1. NbSi3C4 (#156), neutral silicon antisite on the niobium site (Si_Nb), 32-site supercell, all Δμ = 0 relative to the elemental phases: LAK (remark: doubtful: it includes the strain energy of another functional's geometry) energy of formation -1.25 eV
2. Si2CGe (#160), neutral carbon antisite on the germanium site (C_Ge), 28-site supercell, all Δμ = 0 relative to the elemental phases: SevenNet-0 (machine-learned potential) energy of formation -1.47 eV
3. Ge5As3 (#221), neutral arsenic antisite on the germanium site (As_Ge) (next to 6 Ge), in the germanium-rich limit, using a cell of 32 atoms: DFT-PBE energy of formation -0.71 eV
4. rubidium cadmium arsenide RbCd4As3 (#166), neutral cadmium-site vacancy (V_Cd) (3-fold site), 32-site supercell, all Δμ = 0 relative to the elemental phases: WC (remark: doubtful: it includes the strain energy of another functional's geometry) energy of formation 1.84 eV